Relaxed structures from a DFT study of Re on Si's site in SiC (P63mc)

They can include metastable forms and reference structures, such as a clean host or a free molecule. Learned potentials proposed many of the starting structures, and made any amorphous part.

A periodic cell (C200ReSi199, net moment 1 μB), relaxed in DD-r2SCAN (15.1% exact exchange):
400
Lattice="15.3472 0 0 -7.6736 13.291 0 0 0 20.0951" pbc="T T T"
Si 0 0 -0.001
Si 9.208 -0.001 -0.002
Si 12.278 0 0
Si -1.534 2.658 0
Si 1.535 2.658 -0.001
Si 10.744 2.657 0
Si -3.068 5.316 0
Si 0 5.317 0
Si 3.07 5.317 0
Si 9.209 5.316 0
Si -1.534 7.975 -0.002
Si 6.138 10.632 0
C 6.148 5.215 1.837
C 7.767 8.018 1.836
C 0.001 0.001 1.884
C 3.071 -0.001 1.881
C 9.207 0 1.882
C 12.277 0.001 1.885
C 4.6 2.642 1.879
C 7.684 2.635 1.879
C -1.534 2.658 1.884
C 1.534 2.657 1.884
C 10.746 2.656 1.884
C -3.066 5.315 1.884
C -0.001 5.316 1.885
C 3.068 5.315 1.885
C 9.214 5.313 1.886
C -4.579 7.977 1.879
C -1.535 7.976 1.882
C 1.51 7.98 1.882
C 4.516 8.026 1.86
C -6.127 10.645 1.879
C -3.068 10.634 1.881
C -0.004 10.635 1.882
C 6.139 10.635 1.885
C 3.052 10.652 1.882
C -1.535 13.289 1.881
Si 0 1.772 2.512
Si 3.066 1.767 2.512
Si 6.14 1.766 2.511
Si 9.214 1.764 2.512
Si 12.279 1.772 2.513
Si -1.534 4.429 2.513
Si 1.532 4.428 2.513
Si 4.593 4.408 2.511
Si 7.693 4.397 2.516
Si 10.748 4.428 2.513
Si -3.06 7.088 2.512
Si -0.01 7.089 2.514
Si 3.033 7.089 2.514
Re 6.147 7.084 2.533
Si 9.247 7.089 2.516
Si -4.598 9.749 2.511
Si -1.536 9.748 2.511
Si 1.526 9.752 2.513
Si 4.585 9.779 2.514
Si 7.687 9.768 2.511
Si -6.136 12.41 2.512
Si -3.069 12.405 2.511
Si -0.001 12.406 2.511
Si 3.064 12.413 2.514
Si 6.139 12.409 2.513
C -0.001 1.773 4.403
C 3.068 1.772 4.402
C 6.138 1.772 4.402
C 9.207 1.773 4.403
C 12.277 1.773 4.403
C -1.536 4.43 4.403
C 1.533 4.431 4.403
C 4.601 4.428 4.401
C 7.669 4.431 4.406
C 10.741 4.431 4.404
C -3.071 7.089 4.403
C -0.005 7.089 4.404
C 3.059 7.092 4.406
C 9.205 7.092 4.406
C -4.605 9.747 4.402
C -1.537 9.747 4.402
C 1.531 9.749 4.403
C 7.674 9.75 4.401
C 4.596 9.753 4.406
C -6.139 12.406 4.402
C -3.07 12.405 4.402
C -0.001 12.406 4.402
C 3.067 12.409 4.404
C 6.137 12.406 4.403
C 6.126 7.096 4.542
Si -0.001 0.001 5.024
Si 3.069 0 5.024
Si 6.138 0 5.024
Si 9.206 0.002 5.025
Si 12.276 0.002 5.024
Si -1.535 2.659 5.024
Si 1.534 2.659 5.024
Si 4.603 2.656 5.024
Si 7.672 2.658 5.026
Si 10.742 2.659 5.024
Si -3.071 5.317 5.024
Si -0.002 5.317 5.024
Si 3.067 5.319 5.025
Si 6.128 5.307 5.049
Si 9.205 5.318 5.025
Si -4.605 7.976 5.026
Si -1.538 7.976 5.025
Si 1.527 7.977 5.026
Si 7.676 7.988 5.048
Si -6.138 10.635 5.024
Si -3.07 10.634 5.024
Si -0.003 10.635 5.024
Si 3.063 10.638 5.026
Si 6.136 10.634 5.025
Si 4.582 7.987 5.057
C -0.001 0 6.908
C 3.069 0 6.908
C 6.138 0 6.908
C 9.207 0.001 6.909
C 12.277 0.001 6.908
C -1.535 2.659 6.908
C 1.534 2.659 6.908
C 4.604 2.657 6.909
C 7.673 2.657 6.911
C 10.742 2.659 6.908
C -3.07 5.317 6.908
C -0.001 5.317 6.908
C 3.069 5.317 6.909
C 6.138 5.305 6.931
C 9.207 5.317 6.91
C -4.603 7.976 6.911
C -1.536 7.976 6.909
C 1.531 7.977 6.911
C 4.593 7.981 6.933
C 7.683 7.981 6.931
C -6.138 10.634 6.909
C -3.07 10.634 6.908
C -0.002 10.634 6.909
C 3.066 10.635 6.911
C 6.138 10.633 6.909
Si 1.534 0.887 7.536
Si 4.603 0.886 7.537
Si 7.673 0.886 7.538
Si 10.742 0.887 7.537
Si 13.812 0.886 7.536
Si -0.001 3.545 7.536
Si 3.069 3.544 7.537
Si 6.138 3.538 7.547
Si 9.207 3.544 7.537
Si 12.277 3.545 7.536
Si -1.536 6.203 7.537
Si 1.533 6.204 7.537
Si 4.603 6.202 7.544
Si 7.674 6.203 7.543
Si 10.742 6.203 7.537
Si -3.07 8.862 7.538
Si -0.003 8.862 7.538
Si 3.061 8.865 7.548
Si 6.139 8.862 7.544
Si 9.213 8.864 7.547
Si -4.605 11.52 7.537
Si -1.536 11.52 7.537
Si 1.532 11.521 7.538
Si 4.602 11.519 7.537
Si 7.673 11.519 7.537
C 1.534 0.886 9.426
C 4.603 0.886 9.427
C 7.673 0.886 9.427
C 10.742 0.886 9.427
C 13.812 0.886 9.426
C -0.001 3.545 9.426
C 3.069 3.545 9.427
C 6.138 3.54 9.434
C 9.208 3.544 9.428
C 12.277 3.545 9.426
C -1.535 6.203 9.427
C 1.534 6.203 9.428
C 4.603 6.202 9.432
C 7.674 6.202 9.432
C 10.743 6.203 9.428
C -3.069 8.861 9.427
C -0.002 8.862 9.428
C 3.065 8.863 9.435
C 6.138 8.862 9.432
C 9.212 8.863 9.434
C -4.604 11.52 9.427
C -1.536 11.519 9.427
C 1.533 11.52 9.428
C 4.603 11.519 9.428
C 7.673 11.519 9.427
Si -0.001 0 10.047
Si 3.069 0 10.047
Si 6.138 0 10.047
Si 9.208 0 10.048
Si 12.277 0.001 10.047
Si -1.535 2.659 10.047
Si 1.534 2.659 10.047
Si 4.603 2.657 10.05
Si 10.743 2.658 10.047
Si -3.07 5.317 10.047
Si -0.001 5.317 10.047
Si 3.068 5.316 10.049
Si 6.138 5.315 10.05
Si 9.208 5.316 10.049
Si -4.603 7.975 10.05
Si -1.535 7.975 10.048
Si 7.674 7.976 10.05
Si -6.138 10.635 10.05
Si -3.07 10.633 10.047
Si -0.001 10.634 10.048
Si 6.138 10.634 10.049
Si 7.674 2.657 10.05
Si 1.532 7.975 10.05
Si 4.602 7.976 10.05
Si 3.068 10.635 10.05
C -0.001 0.001 11.931
C 3.069 0 11.931
C 6.138 0 11.931
C 9.208 0 11.931
C 12.278 0.001 11.931
C -1.535 2.658 11.931
C 1.534 2.658 11.931
C 4.603 2.658 11.933
C 7.674 2.658 11.933
C 10.743 2.658 11.931
C -3.069 5.316 11.931
C -0.001 5.316 11.931
C 3.068 5.316 11.933
C 6.139 5.316 11.933
C 9.209 5.316 11.932
C -4.603 7.974 11.933
C -1.535 7.975 11.931
C 1.533 7.974 11.933
C 4.603 7.975 11.933
C 7.674 7.975 11.933
C -6.139 10.634 11.933
C -3.07 10.633 11.931
C -0.001 10.633 11.931
C 3.069 10.634 11.933
C 6.138 10.634 11.933
Si -0.001 1.772 12.559
Si 3.068 1.772 12.559
Si 6.139 1.772 12.559
Si 9.209 1.772 12.559
Si 12.278 1.772 12.56
Si -1.535 4.43 12.56
Si 1.534 4.43 12.56
Si 4.603 4.43 12.56
Si 7.674 4.43 12.56
Si 10.744 4.43 12.56
Si -3.069 7.088 12.559
Si -0.001 7.088 12.56
Si 3.069 7.089 12.56
Si 6.139 7.089 12.56
Si 9.209 7.088 12.56
Si -4.604 9.747 12.559
Si -1.535 9.747 12.559
Si 1.534 9.747 12.56
Si 4.604 9.748 12.56
Si 7.673 9.748 12.56
Si -6.139 12.406 12.559
Si -3.07 12.405 12.559
Si 0 12.405 12.559
Si 3.069 12.406 12.56
Si 6.139 12.406 12.56
C 0 1.772 14.45
C 3.068 1.772 14.448
C 6.139 1.772 14.448
C 9.21 1.772 14.448
C 12.278 1.772 14.45
C -1.535 4.43 14.45
C 1.534 4.43 14.45
C 4.603 4.43 14.449
C 7.674 4.43 14.449
C 10.744 4.43 14.449
C -3.068 7.087 14.448
C 0 7.088 14.449
C 3.069 7.088 14.45
C 6.139 7.089 14.449
C 9.209 7.088 14.449
C -4.604 9.747 14.448
C -1.535 9.747 14.449
C 1.535 9.747 14.449
C 4.604 9.747 14.45
C 7.673 9.748 14.449
C -6.139 12.406 14.448
C -3.07 12.405 14.448
C 0 12.405 14.449
C 3.07 12.406 14.449
C 6.139 12.406 14.45
Si 0 0.001 15.07
Si 3.069 0 15.069
Si 6.139 0 15.069
Si 9.209 0 15.069
Si 12.278 0 15.071
Si -1.535 2.658 15.071
Si 1.534 2.658 15.07
Si 4.603 2.657 15.067
Si 7.675 2.657 15.067
Si 10.744 2.658 15.07
Si -3.069 5.316 15.07
Si 0 5.316 15.071
Si 3.069 5.316 15.069
Si 6.139 5.316 15.068
Si 9.209 5.316 15.068
Si -4.602 7.974 15.067
Si -1.535 7.974 15.069
Si 1.534 7.974 15.069
Si 4.604 7.975 15.069
Si 7.674 7.975 15.068
Si -6.139 10.635 15.067
Si -3.069 10.633 15.069
Si 0 10.633 15.069
Si 3.069 10.634 15.069
Si 6.139 10.634 15.069
C 4.602 2.656 16.949
C 7.677 2.656 16.949
C -4.6 7.973 16.949
C -6.138 10.636 16.949
C 0 0 16.955
C 3.069 0 16.952
C 6.139 0 16.952
C 9.209 0 16.953
C 12.278 0 16.955
C -1.534 2.658 16.955
C 1.535 2.658 16.955
C 10.744 2.658 16.955
C -3.069 5.316 16.955
C 0 5.316 16.955
C 3.068 5.316 16.953
C 6.139 5.314 16.952
C 9.21 5.315 16.951
C -1.534 7.974 16.953
C 1.533 7.974 16.952
C 4.603 7.975 16.952
C 7.675 7.976 16.952
C -3.069 10.633 16.952
C 0 10.633 16.953
C 3.069 10.635 16.952
C 6.139 10.634 16.953
Si 1.535 0.886 17.583
Si 4.604 0.885 17.58
Si 7.674 0.884 17.58
Si 10.743 0.886 17.583
Si 13.813 0.886 17.584
Si 0 3.544 17.584
Si 3.07 3.544 17.582
Si 6.14 3.536 17.57
Si 9.209 3.544 17.581
Si 12.278 3.544 17.583
Si -1.534 6.203 17.583
Si 1.534 6.203 17.583
Si 4.602 6.202 17.578
Si 7.676 6.201 17.576
Si 10.744 6.202 17.581
Si -3.068 8.861 17.58
Si -0.001 8.861 17.581
Si 3.065 8.863 17.576
Si 6.138 8.863 17.578
Si 9.216 8.864 17.57
Si -4.603 11.52 17.58
Si -1.535 11.519 17.581
Si 1.534 11.519 17.581
Si 4.604 11.519 17.583
Si 7.674 11.519 17.582
C 1.535 0.886 19.473
C 4.604 0.883 19.47
C 7.674 0.882 19.469
C 10.743 0.886 19.473
C 13.813 0.886 19.474
C 0.001 3.544 19.474
C 3.071 3.544 19.473
C 6.141 3.526 19.452
C 9.209 3.544 19.473
C 12.278 3.544 19.474
C -1.534 6.203 19.473
C 1.535 6.203 19.474
C 4.603 6.203 19.469
C 7.675 6.201 19.464
C 10.744 6.202 19.473
C -3.066 8.862 19.469
C -0.002 8.862 19.471
C 3.059 8.867 19.463
C 6.138 8.862 19.469
C 9.226 8.868 19.452
C -4.602 11.521 19.469
C -1.535 11.519 19.471
C 1.532 11.52 19.471
C 4.604 11.519 19.474
C 7.674 11.518 19.473
Si 3.07 0 20.092
Si 6.139 -0.001 20.092
Si 4.604 2.653 20.089
Si 7.676 2.651 20.089
Si 6.138 5.296 20.058
Si -4.597 7.976 20.089
Si 1.529 7.976 20.093
Si 4.592 7.981 20.074
Si 7.691 7.986 20.057
Si -6.134 10.635 20.089
Si -3.068 10.633 20.092
Si -0.001 10.634 20.093
Si 3.065 10.637 20.093

A periodic cell (C200ReSi199, charge -1), relaxed in DD-r2SCAN (15.1% exact exchange):
400
Lattice="15.3472 0 0 -7.6736 13.291 0 0 0 20.0951" pbc="T T T"
Si 0 -0.001 0.002
Si 3.07 0 0
Si 6.138 -0.001 -0.002
Si 9.206 0 0
Si 12.277 -0.001 0.002
Si -1.535 2.659 0.001
Si 1.536 2.659 0.002
Si 4.604 2.654 -0.001
Si 7.672 2.654 -0.001
Si 10.741 2.659 0.002
Si -3.071 5.318 0.002
Si 0.001 5.318 0.002
Si 3.074 5.32 0.004
Si 9.203 5.32 0.004
Si -4.601 7.978 -0.001
Si -1.535 7.977 0
Si 1.531 7.978 -0.001
Si -6.135 10.635 -0.001
Si -3.069 10.634 -0.002
Si -0.002 10.634 -0.002
Si 3.065 10.635 -0.001
Si 6.138 10.627 0.004
C 6.138 5.211 1.84
C 4.512 8.028 1.841
C 7.765 8.028 1.841
C -0.001 0.002 1.885
C 3.069 0 1.883
C 9.207 0 1.883
C 12.277 0.002 1.885
C 4.594 2.633 1.881
C 7.683 2.633 1.881
C -1.535 2.659 1.884
C 1.533 2.658 1.885
C 10.744 2.658 1.885
C -3.068 5.316 1.885
C -0.002 5.316 1.885
C 3.066 5.315 1.885
C 9.21 5.315 1.885
C -4.578 7.979 1.881
C -1.535 7.975 1.883
C 1.507 7.979 1.881
C -3.066 10.635 1.882
C -0.004 10.635 1.882
C 6.138 10.636 1.885
C -6.122 10.654 1.881
C 3.052 10.654 1.881
C -1.535 13.287 1.882
Si 0 1.772 2.512
Si 3.067 1.766 2.512
Si 6.138 1.767 2.51
Si 9.21 1.766 2.512
Si 12.277 1.772 2.512
Si -1.535 4.431 2.512
Si 1.536 4.432 2.512
Si 4.6 4.409 2.504
Si 7.676 4.409 2.504
Si 10.74 4.432 2.512
Si -3.063 7.091 2.512
Si -0.007 7.091 2.512
Si 3.048 7.097 2.504
Si 9.228 7.097 2.504
Si -4.6 9.75 2.51
Si -1.535 9.747 2.509
Si 1.53 9.75 2.51
Si 4.586 9.761 2.504
Si 7.69 9.761 2.504
Si -6.134 12.411 2.512
Si -3.07 12.405 2.509
Si 0 12.405 2.509
Si 3.064 12.411 2.512
Si 6.138 12.403 2.512
Re 6.139 7.089 2.591
C -0.001 1.773 4.403
C 3.068 1.771 4.403
C 6.138 1.771 4.402
C 9.208 1.771 4.403
C 12.277 1.773 4.403
C -1.535 4.431 4.403
C 1.535 4.431 4.403
C 4.606 4.428 4.401
C 7.671 4.428 4.402
C 10.742 4.431 4.403
C -3.069 7.089 4.403
C -0.002 7.089 4.403
C 3.067 7.092 4.401
C 9.209 7.092 4.402
C -4.603 9.748 4.402
C -1.535 9.747 4.402
C 1.533 9.748 4.402
C 4.6 9.747 4.401
C 7.677 9.747 4.401
C -6.139 12.407 4.403
C -3.07 12.405 4.402
C -0.001 12.405 4.402
C 3.068 12.407 4.403
C 6.138 12.404 4.403
C 6.138 7.089 4.611
Si 3.069 0.001 5.022
Si 6.138 0.001 5.021
Si 9.208 0.001 5.022
Si 12.278 -0.001 5.022
Si 15.346 -0.001 5.022
Si -1.535 2.659 5.022
Si 1.535 2.66 5.022
Si 4.605 2.661 5.021
Si 7.672 2.661 5.021
Si 10.741 2.66 5.022
Si 0.001 5.317 5.022
Si 3.076 5.321 5.018
Si 9.201 5.321 5.018
Si 12.276 5.317 5.022
Si -1.535 7.975 5.022
Si 1.537 7.975 5.021
Si 10.74 7.975 5.021
Si -3.071 10.633 5.021
Si 0 10.633 5.021
Si 3.071 10.631 5.021
Si 6.138 10.625 5.018
Si 9.206 10.631 5.021
Si 6.138 5.318 5.05
Si 4.604 7.975 5.05
Si 7.672 7.975 5.05
C 0 0 6.908
C 3.069 0 6.908
C 6.138 0 6.908
C 9.207 0 6.908
C 12.277 0 6.908
C -1.535 2.659 6.908
C 1.534 2.659 6.908
C 4.604 2.656 6.91
C 7.673 2.656 6.91
C 10.742 2.659 6.908
C -3.07 5.317 6.908
C 0 5.317 6.908
C 3.07 5.317 6.908
C 6.138 5.297 6.941
C 9.207 5.317 6.908
C -4.602 7.977 6.91
C -1.535 7.976 6.908
C 1.532 7.977 6.91
C 4.587 7.985 6.941
C 7.69 7.985 6.941
C -6.137 10.634 6.91
C -3.069 10.633 6.908
C -0.001 10.634 6.908
C 3.066 10.634 6.91
C 6.138 10.632 6.908
Si 1.534 0.886 7.534
Si 4.603 0.886 7.535
Si 7.674 0.886 7.535
Si 10.742 0.886 7.534
Si 13.812 0.886 7.534
Si 0 3.545 7.534
Si 3.071 3.546 7.534
Si 6.138 3.538 7.549
Si 9.206 3.546 7.534
Si 12.277 3.545 7.534
Si -1.535 6.203 7.534
Si 1.536 6.204 7.534
Si 4.605 6.204 7.54
Si 7.672 6.204 7.54
Si 10.741 6.204 7.534
Si -3.07 8.861 7.535
Si -0.001 8.861 7.535
Si 3.063 8.864 7.549
Si 6.138 8.859 7.54
Si 9.214 8.864 7.549
Si -4.605 11.52 7.535
Si -1.535 11.519 7.534
Si 1.534 11.52 7.535
Si 4.604 11.517 7.534
Si 7.673 11.517 7.534
C 1.534 0.886 9.426
C 4.603 0.885 9.427
C 7.673 0.885 9.427
C 10.742 0.886 9.426
C 13.812 0.887 9.426
C -0.001 3.545 9.426
C 3.069 3.544 9.427
C 6.138 3.537 9.438
C 9.207 3.544 9.427
C 12.277 3.545 9.426
C -1.535 6.203 9.426
C 1.534 6.203 9.427
C 4.603 6.202 9.434
C 7.674 6.202 9.434
C 10.742 6.203 9.427
C -3.069 8.861 9.427
C -0.002 8.861 9.427
C 3.063 8.865 9.438
C 6.138 8.862 9.434
C 9.214 8.865 9.438
C -4.604 11.52 9.427
C -1.535 11.519 9.426
C 1.533 11.52 9.427
C 4.603 11.519 9.427
C 7.674 11.519 9.427
Si -0.001 0 10.046
Si 3.069 0 10.046
Si 6.138 0 10.046
Si 9.207 0 10.046
Si 12.277 0 10.046
Si -1.535 2.659 10.046
Si 1.535 2.659 10.046
Si 4.603 2.657 10.05
Si 7.674 2.657 10.05
Si 10.742 2.659 10.046
Si -3.07 5.317 10.046
Si 0 5.317 10.046
Si 3.069 5.317 10.048
Si 6.138 5.315 10.049
Si 9.207 5.317 10.048
Si -4.603 7.976 10.05
Si -1.535 7.975 10.046
Si 1.532 7.976 10.05
Si 4.602 7.976 10.049
Si 7.674 7.976 10.049
Si -6.138 10.635 10.05
Si -3.07 10.633 10.046
Si -0.001 10.633 10.046
Si 3.067 10.635 10.05
Si 6.138 10.633 10.048
C -0.001 0.001 11.931
C 3.068 0.001 11.931
C 6.138 0 11.931
C 9.208 0.001 11.931
C 12.277 0.001 11.931
C -1.535 2.659 11.931
C 1.533 2.659 11.931
C 4.602 2.658 11.934
C 7.675 2.658 11.934
C 10.743 2.659 11.931
C -3.07 5.316 11.931
C -0.001 5.316 11.931
C 3.068 5.316 11.933
C 6.138 5.316 11.934
C 9.209 5.316 11.933
C -4.603 7.974 11.934
C -1.535 7.975 11.931
C 1.533 7.974 11.934
C 4.603 7.975 11.934
C 7.674 7.975 11.934
C -6.139 10.635 11.934
C -3.07 10.633 11.931
C -0.001 10.633 11.931
C 3.069 10.635 11.934
C 6.138 10.634 11.933
Si -0.001 1.773 12.559
Si 3.068 1.772 12.56
Si 6.138 1.772 12.56
Si 9.209 1.772 12.56
Si 12.277 1.773 12.559
Si -1.535 4.431 12.559
Si 1.534 4.43 12.56
Si 4.603 4.431 12.561
Si 7.673 4.431 12.561
Si 10.743 4.431 12.56
Si -3.069 7.088 12.56
Si -0.001 7.088 12.56
Si 3.069 7.089 12.561
Si 6.138 7.089 12.561
Si 9.208 7.089 12.561
Si -4.605 9.747 12.56
Si -1.535 9.747 12.559
Si 1.534 9.747 12.56
Si 4.604 9.747 12.561
Si 7.673 9.747 12.561
Si -6.14 12.406 12.56
Si -3.07 12.405 12.559
Si 0 12.406 12.559
Si 3.069 12.406 12.56
Si 6.138 12.406 12.56
C -0.001 1.773 14.45
C 3.067 1.772 14.448
C 6.138 1.772 14.449
C 9.209 1.772 14.448
C 12.278 1.773 14.45
C -1.535 4.43 14.45
C 1.533 4.43 14.45
C 4.603 4.43 14.449
C 7.674 4.43 14.449
C 10.743 4.43 14.45
C -3.069 7.088 14.448
C -0.002 7.088 14.448
C 3.068 7.089 14.449
C 6.138 7.089 14.45
C 9.208 7.089 14.449
C -4.605 9.747 14.449
C -1.535 9.747 14.448
C 1.534 9.747 14.449
C 4.604 9.748 14.449
C 7.673 9.748 14.449
C -6.14 12.407 14.448
C -3.07 12.406 14.448
C 0 12.406 14.448
C 3.069 12.407 14.448
C 6.138 12.406 14.45
Si -0.001 0.001 15.072
Si 3.068 0.001 15.071
Si 6.138 0 15.07
Si 9.208 0.001 15.071
Si 12.277 0.001 15.072
Si -1.535 2.659 15.072
Si 1.534 2.659 15.072
Si 4.602 2.658 15.069
Si 7.675 2.658 15.069
Si 10.743 2.659 15.072
Si -3.07 5.316 15.072
Si -0.001 5.316 15.072
Si 3.068 5.317 15.072
Si 6.138 5.317 15.072
Si 9.208 5.317 15.072
Si -4.604 7.974 15.069
Si -1.535 7.974 15.071
Si 1.533 7.974 15.069
Si 4.604 7.975 15.072
Si 7.673 7.975 15.072
Si -6.14 10.635 15.069
Si -3.07 10.633 15.07
Si 0 10.633 15.07
Si 3.069 10.635 15.069
Si 6.138 10.634 15.072
C 4.601 2.656 16.949
C 7.676 2.656 16.949
C -4.602 7.974 16.949
C 1.531 7.974 16.949
C -6.139 10.636 16.949
C 3.068 10.637 16.949
C -0.001 0.001 16.955
C 3.068 0.001 16.953
C 6.138 0 16.952
C 9.208 0.001 16.953
C 12.277 0.001 16.955
C -1.535 2.659 16.955
C 1.534 2.658 16.955
C 10.743 2.658 16.955
C -3.07 5.317 16.955
C -0.001 5.317 16.955
C 3.068 5.316 16.953
C 6.138 5.315 16.952
C 9.209 5.316 16.953
C -1.535 7.975 16.953
C 4.602 7.976 16.952
C 7.675 7.976 16.952
C -3.07 10.633 16.952
C -0.001 10.633 16.952
C 6.138 10.635 16.953
Si 1.534 0.886 17.585
Si 4.603 0.886 17.583
Si 7.673 0.886 17.583
Si 10.742 0.886 17.585
Si 13.812 0.886 17.586
Si 0 3.545 17.586
Si 3.07 3.545 17.585
Si 6.138 3.538 17.576
Si 9.207 3.545 17.585
Si 12.277 3.545 17.586
Si -1.535 6.203 17.585
Si 1.535 6.203 17.585
Si 4.603 6.202 17.584
Si 7.674 6.202 17.584
Si 10.742 6.203 17.585
Si -3.069 8.861 17.583
Si -0.001 8.861 17.583
Si 3.063 8.864 17.576
Si 6.138 8.862 17.584
Si 9.213 8.864 17.576
Si -4.604 11.52 17.583
Si -1.535 11.519 17.583
Si 1.534 11.52 17.583
Si 4.604 11.519 17.585
Si 7.673 11.518 17.585
C 1.534 0.886 19.474
C 4.603 0.883 19.47
C 7.674 0.883 19.47
C 10.742 0.886 19.474
C 13.812 0.886 19.474
C 0 3.545 19.474
C 3.07 3.544 19.474
C 6.138 3.526 19.454
C 9.207 3.544 19.474
C 12.277 3.545 19.474
C -1.535 6.203 19.474
C 1.534 6.204 19.474
C 4.603 6.203 19.468
C 7.674 6.203 19.468
C 10.742 6.204 19.474
C -3.066 8.863 19.47
C -0.004 8.863 19.47
C 3.052 8.871 19.454
C 6.138 8.862 19.468
C 9.224 8.871 19.454
C -4.602 11.522 19.47
C -1.535 11.519 19.47
C 1.531 11.522 19.47
C 4.603 11.519 19.474
C 7.674 11.519 19.474
Si 6.138 5.298 20.082
Si 4.588 7.984 20.082
Si 7.689 7.984 20.082
